When LiBeN2H5F4 in Pna21 is calculated with r2SCAN, the m_h* along c is 2.2 m0.